zirconium(IV) selenide, freestanding sheet by PBEsol -> lowest optical phonon at the zone centre (negative if imaginary) 106.7 cm⁻¹
In3Sc4N7 [C2/m, No. 12], +1% uniaxial strain along [010] by PBE -> lowest optical phonon at the zone centre (negative if imaginary) 128.9 cm⁻¹, mean electronic relative permittivity 9.632, long-wavelength refractive index (mean over directions) 3.103
NiScRbN2 [P-4m2, No. 115] by MACE-MPA-0 (machine-learned potential) -> lowest optical phonon at the zone centre (negative if imaginary) 60.26 cm⁻¹
ZnMnOS [P3m1, No. 156], -0.75% uniaxial strain along [0001] by SevenNet-l3i5 (machine-learned potential) -> lowest optical phonon at the zone centre (negative if imaginary) 78.10 cm⁻¹
In4PSb3 [Pmm2, No. 25] by PBEsol -> lowest optical phonon at the zone centre (negative if imaginary) 36.44 cm⁻¹
titanium disulphide [P-3m1, No. 164], on the lattice of ZrS2 by PBE+D3(BJ) -> lowest optical phonon at the zone centre (negative if imaginary) -40.12 cm⁻¹
PtMoTi2 [Fm-3m, No. 225] by PBEsol -> lowest optical phonon at the zone centre (negative if imaginary) 185.8 cm⁻¹
InBTeF4 [F-43m] by PET-MAD-S 1.6 (machine-learned potential) -> lowest optical phonon at the zone centre (negative if imaginary) 36.84 cm⁻¹
calcium dihydride [Fm-3m, No. 225] by r2SCAN+rVV10 -> lowest optical phonon at the zone centre (negative if imaginary) 696.0 cm⁻¹
lithium bismuthate [R-3, No. 148], on the lattice of LiNbO3 by MACE-MPA-0 (machine-learned potential) -> lowest optical phonon at the zone centre (negative if imaginary) 88.87 cm⁻¹
PbRu2SnO6 [P4/mmm] by MACE-MPA-0 (machine-learned potential) -> lowest optical phonon at the zone centre (negative if imaginary) -133.3 cm⁻¹
bismoclite (bismuthyl chloride) by MACE-MPA-0+D3(BJ) (machine-learned potential) -> lowest optical phonon at the zone centre (negative if imaginary) 68.36 cm⁻¹
Pt2VSi3 [Pmc21, No. 26] by PET-OMAD-S (machine-learned potential) -> lowest optical phonon at the zone centre (negative if imaginary) 59.91 cm⁻¹
Li2HfWO6 [P4/m] by PET-MAD-S 1.6 (machine-learned potential) -> lowest optical phonon at the zone centre (negative if imaginary) -252.4 cm⁻¹
antifluorite Rb2S [Fm-3m] by PET-MAD-S 1.6 (machine-learned potential) -> lowest optical phonon at the zone centre (negative if imaginary) 80.06 cm⁻¹
C15 LaNi2 [Fd-3m], -1.5% biaxial strain in the (001) plane by PBE -> lowest optical phonon at the zone centre (negative if imaginary) 96.29 cm⁻¹
Ga2SeS, freestanding sheet by PET-OMat-S (machine-learned potential) -> lowest optical phonon at the zone centre (negative if imaginary) 58.09 cm⁻¹
Sn2FeNbO6 [Pmm2] by PET-OMat-S (machine-learned potential) -> lowest optical phonon at the zone centre (negative if imaginary) -107.6 cm⁻¹
ZrHfO4 [P2/c] by r2SCAN -> lowest optical phonon at the zone centre (negative if imaginary) 113.0 cm⁻¹
CdSnSSe, freestanding sheet by PBEsol -> lowest optical phonon at the zone centre (negative if imaginary) 60.56 cm⁻¹
PtZrSi2 [Pmn21, No. 31] by PET-OMat-S (machine-learned potential) -> lowest optical phonon at the zone centre (negative if imaginary) 83.84 cm⁻¹
TaNb5N6 [C2/m] by PET-MAD-S 1.6 (machine-learned potential) -> lowest optical phonon at the zone centre (negative if imaginary) -163.3 cm⁻¹
NbHfSi2 [Pmmm, No. 47] by PET-OMat-S (machine-learned potential) -> lowest optical phonon at the zone centre (negative if imaginary) -84.71 cm⁻¹
InGa4N5 [Imm2] by SevenNet-l3i5 (machine-learned potential) -> lowest optical phonon at the zone centre (negative if imaginary) 95.63 cm⁻¹
Ti2HfSr3O9 [Cmmm, No. 65] by MACE-MPA-0 (machine-learned potential) -> lowest optical phonon at the zone centre (negative if imaginary) -203.1 cm⁻¹
NbVO5 [Cm], -1.6% biaxial strain in the (001) plane by PBEsol -> lowest optical phonon at the zone centre (negative if imaginary) 118.8 cm⁻¹, mean electronic relative permittivity 5.600, long-wavelength refractive index (mean over directions) 2.366
CuLiF2 [P4/mmm, No. 123] by PBEsol (remark: doubtful: it relaxed to a cell whose proportions differ from the given one's by over 8%) -> lowest optical phonon at the zone centre (negative if imaginary) -80.40 cm⁻¹
ZrGeTe [P4/nmm, No. 129] by r2SCAN+rVV10 -> lowest optical phonon at the zone centre (negative if imaginary) 89.88 cm⁻¹
dicopper oxide [Pn-3m, No. 224], +4.5% biaxial strain in the (001) plane by PBE -> lowest optical phonon at the zone centre (negative if imaginary) 60.76 cm⁻¹
rocksalt titanium(III) nitride [Fm-3m, No. 225], +1.5% uniaxial strain along [111], other dimensions held by PBEsol -> lowest optical phonon at the zone centre (negative if imaginary) 515.5 cm⁻¹
In2Ga2P3As [Cm], on the lattice of In2Ga2P3Sb by PBEsol -> lowest optical phonon at the zone centre (negative if imaginary) 54.24 cm⁻¹
Zr2CN [P4/mmm, No. 123], -1.5% biaxial strain in the (100) plane by PBE -> lowest optical phonon at the zone centre (negative if imaginary) 214.4 cm⁻¹